First-principles data

## Ta(NtBu)(NEt2)3 adsorbed on bare NiSi(010), in the setting Pnma, whose b is the shortest axis, coverage 0.44 per nm², intact
r²SCAN+rVV10 results
remark: the thin slab distorts; the surface is metastable, as it has a lower form
net Bader charge on the adsorbate: -0.14 e
work function change on adsorption: -1.19 eV

## NH3 on the unpassivated, W-terminated (0001) surface of WC, coverage 1.14 per nm², intact
r²SCAN+rVV10 results
net Bader charge on the adsorbate: 0.06 e
work function change on adsorption: -0.99 eV

## adsorbed Al(CH2CHCH2) on Al/Rh-terminated RhAl(110)
rev-vdW-DF2 results
net Bader charge on the adsorbate: 1.03 e
work function change on adsorption (one adsorbate per 1.01 nm²): -0.49 eV
highest harmonic wavenumber of the adsorbate: 3129 cm-1

## CH-precovered Ir(111) (3.9 CH per nm²) with adsorbed HCO, 1.03 nm² cell
rev-vdW-DF2 results
net Bader charge on the adsorbate: -0.27 e
work function change on adsorption: -0.18 eV
highest harmonic wavenumber of the adsorbate: 2879 cm-1